| formula | case | method | remark | surface reaction energy ΔE, each adsorbate in its own cell [eV] |
|---|---|---|---|---|
| conversion of the ring substituent C(CH2)(CH3) to C(CH)(CH3) in adsorbed cyclo[C(C(CH2)(CH3))CHCHC(CH3)(O)CHCH], with release of H* onto Ru(10-11) | - | r2SCAN+rVV10//rev-vdW-DF2 | not checked against measurements | -0.34 |
| reaction of 1,5-COD* with O* forming cyclo[CH2CH2CHCHCH2CHCHCH]* and OH* at Ir(100) | cod: 1,5-cyclooctadiene | r2SCAN+rVV10//rev-vdW-DF2 | not checked against measurements | -0.88 |